Calculated properties

When the etch step (*O)2SiF2 + HF(g) → (*O)SiF3 + *OH (HF breaking the Si-O back bond, with a neighbouring group of the surface as the proton's relay; once the site has reacted with 1 HF) on silanol-terminated alpha-cristobalite SiO2 (101) surface, 4.9 OH nm⁻², all single silanols (A = 1.63 nm² per surface cell) is calculated with r²SCAN+rVV10 (remark: this method missed its lab check on barriers), the intrinsic barrier from the adsorbed state is 1.58 eV, the transition state energy with respect to the separated reactants is 0.95 eV and the activation energy of the reverse reaction is 1.43 eV. When the etch step (*Si)SiHCl2 → *SiH + SiCl2(g) (SiCl2 leaving) on Si(111):H (1 H per top Si) (1.15 nm² slab model) is calculated with HSE06-D3(BJ)//r²SCAN+rVV10 with a ωB97M-V cluster correction (remark: r2SCAN+rVV10 missed its lab check on barriers), the energy barrier is 2.07 eV, the reverse barrier from the adsorbed products is 0.62 eV and the largest forward energy span between any two states of the reaction profile, including desorption is 2.07 eV.